Simulation summary

We ran the study of doping limits (r²SCAN, against HSE06's band edges) on BaSr3O4 (No. 221) and found that its CBM energy minus n-type Fermi-level pinning energy is 0.04 eV and its p-type pinning level E_pin − E_VBM is 0.00 eV.